Simulation summary

We ran RPBE//rev-vdW-DF2 on SiCl$_{2}$ adsorbed on Si-terminated Mo$_{3}$Si(110) precovered with 14.8 F per nm² (simulation cell of 1.35 nm² in the surface plane) (remark: the same calculation in rev-vdW-DF2 missed its lab check on clean surfaces; the surface itself rearranges; the layer rearranges into a lower form than its reference; the layer has a lower arrangement that the search missed; may include a further rebuilding of the surface) and found that its adsorption energy ΔE$_{ads}$ (exothermic negative) is -0.43 eV.

When SiMe4 adsorbed on a free monolayer of WS2 (coverage 0.72 per nm², intact) is calculated with ωB97M-V//r2SCAN+rVV10 (remark: not checked against measurements), the adsorbate binding energy E$_{b}$ (more negative = stronger binding) is -0.42 eV.

When MoCl$_{5}$ on GaN(0001) terminated by a 3:1 mix of NH$_{2}$ and NH$_{3}$ on the top Ga atoms (molecularly adsorbed at 0.95 per nm²) is calculated with rev-vdW-DF2//r2SCAN+rVV10 (remark: not checked against measurements; the gap nearly closes, so it's sensitive to the cell and method; the slab has an unscreened polarization field), the adsorbate binding energy E$_{b}$ (more negative = stronger binding) is -0.53 eV.

We ran rev-vdW-DF2//r2SCAN+rVV10 on Cl2 adsorbed on bare GaAs(110) (coverage 0.74 per nm², intact) (remark: the same calculation in r2SCAN+rVV10 missed its lab check; at best metastable, as a reacted form is lower in r2SCAN+rVV10) and found that its adsorbate binding energy E$_{b}$ (more negative = stronger binding) is -0.75 eV.

We ran RPBE//rev-vdW-DF2 on SiH$_{3}$N(CH$_{3}$)$_{2}$ adsorbed on the silicon-terminated (112) face of tetragonal WSi$_{2}$ already covered with 8.0 chlorine atoms per square nanometer (simulation cell of 1.24 nm² in the surface plane) (remark: the same calculation in rev-vdW-DF2 missed its lab check on clean surfaces; the surface itself rearranges; the layer has a lower arrangement that the search missed; may include a further rebuilding of the surface) and found that its adsorption energy ΔE$_{ads}$ (exothermic negative) is 0.27 eV.

We ran r2SCAN+rVV10 on SiH2I2 adsorbed on bare Al(111) (coverage 0.91 per nm², intact) (remark: this method missed its lab check) and found that its adsorbate binding energy E$_{b}$ (more negative = stronger binding) is -1.39 eV.

When NO adsorbed on the Ru(0001) surface precovered with 9.8 × 10^14 O atoms/cm² (simulation cell of 1.02 nm² in the surface plane) is calculated with r2SCAN+rVV10//rev-vdW-DF2 (remark: the same calculation in rev-vdW-DF2 missed its lab check on clean surfaces), the adsorption energy ΔE$_{ads}$ (exothermic negative) is -2.42 eV and the ΔΔE_ads vs. clean surface (positive = weaker binding) is 0.48 eV.

We ran optB88-vdW//rev-vdW-DF2 on HCOOH on C$_{6}$H$_{6}$-precovered Mo(321) (1.2 C$_{6}$H$_{6}$/nm²) (simulation cell of 1.67 nm² in the surface plane) (remark: the same calculation in rev-vdW-DF2 missed its lab check on clean surfaces) and found that its adsorption energy ΔE$_{ads}$ (exothermic negative) is -1.83 eV.

We ran r2SCAN+rVV10//rev-vdW-DF2 on AlH3(N(CH3)3) adsorbed on Al-terminated θ-CuAl2(001) precovered with 6.2 I per nm² (simulation cell of 1.46 nm² in the surface plane) (remark: the same calculation in rev-vdW-DF2 missed its lab check on clean surfaces; the layer rearranges into a higher form than its reference, and a lower one may exist) and found that its adsorption energy ΔE$_{ads}$ (exothermic negative) is -1.27 eV and its ΔΔE_ads vs. clean surface (positive = weaker binding) is 0.73 eV.

When SiHMe3 adsorbed on bare θ-TaN(0001), ending in Ta (coverage 1.12 per nm², intact) is calculated with vdW-DF2 (remark: the same calculation in r2SCAN+rVV10 missed its lab check; the surface is metastable, as it has a lower form; at best metastable, as a reacted form is lower in r2SCAN+rVV10), the adsorbate binding energy E$_{b}$ (more negative = stronger binding) is -0.65 eV.

We ran optB88-vdW//rev-vdW-DF2 on (CH3)2NNH2 on CH2CHCH2-precovered Rh(111) (3.0 CH2CHCH2/nm²) (A = 1.01 nm²) (remark: the same calculation in rev-vdW-DF2 missed its lab check on clean surfaces) and found that its adsorption energy ΔE$_{ads}$ (exothermic negative) is -1.00 eV and its ΔΔE_ads vs. clean surface (positive = weaker binding) is 0.73 eV.

We ran optB88-vdW//rev-vdW-DF2 on Al(acac)(CH3)2 adsorbed on Al/Cu-terminated η2-CuAl(001) (axes b < c < a) (acac: acetylacetonate) (remark: the same calculation in rev-vdW-DF2 missed its lab check) and found that its adsorption energy ΔE$_{ads}$ (exothermic negative) is -2.42 eV and its energy of formation from Al(s), CH$_{4}$(g), H$_{2}$O(g) and H$_{2}$(g) is 1.88 eV.

We ran r2SCAN+rVV10//rev-vdW-DF2 on Al(C$_{2}$H$_{5}$)$_{3}$ adsorbed on Al-terminated Al$_{3}$Ti(110) precovered with 7.1 Br per nm² (simulation cell of 1.4 nm² in the surface plane) (remark: the same calculation in rev-vdW-DF2 missed its lab check on clean surfaces; the surface itself rearranges; the layer has a lower arrangement that the search missed; the search may have missed a lower arrangement of the layer; may include a further rebuilding of the surface) and found that its adsorption energy ΔE$_{ads}$ (exothermic negative) is -0.77 eV.

When SiH(NMe2)3 adsorbed on α-cristobalite SiO2(101) with 4.9 F per nm² (molecularly adsorbed at 0.61 per nm²) is calculated with r2SCAN+rVV10 (remark: not checked against measurements), the adsorbate binding energy E$_{b}$ (more negative = stronger binding) is -0.62 eV.

We ran ωB97M-V//r2SCAN+rVV10 on Si2Cl6 adsorbed on bare β-Si3N4(0001) (coverage 0.67 per nm², intact) (remark: not checked against measurements; partly dissociated, with a bond stretched by over 18%; the surface is metastable, as it has a lower form; at best metastable, as a reacted form is lower in r2SCAN+rVV10) and found that its adsorbate binding energy E$_{b}$ (more negative = stronger binding) is -4.09 eV.

We ran RPBE-D3//r2SCAN+rVV10 on CF$_{4}$ on the rutile SnO$_{2}$(110) facet, hydroxylated with 4.7 terminal and 4.7 bridging OH per nm² (molecularly adsorbed at 0.78 per nm²) (remark: not checked against measurements; depends on the slab's thickness) and found that its adsorbate binding energy E$_{b}$ (more negative = stronger binding) is -0.14 eV.